DFT results

At the a collision-limit estimate on r²SCAN-D4//PBE0-D3(BJ) with Lindemann falloff level, the gas-phase reaction Al(CH3)2I → Al(CH3)2 + I (remark: not checked against measurements) shows a log10 of the upper-bound rate coefficient in s⁻¹ (300 °C, 100 Pa N2 buffer gas) of -15.9. According to a collision-limit estimate on CCSD(T)//PBE0-D3(BJ) with Lindemann falloff, the gas-phase reaction Ru(CH2CHCHCH2)(PhEt) → Ru(CH2CHCHCH2) + PhEt (PhEt: ethylbenzene) (remark: not checked against measurements) has a log10 of the upper-bound rate coefficient in s⁻¹ (300 °C, 100 Pa N2 buffer gas) of -10.8.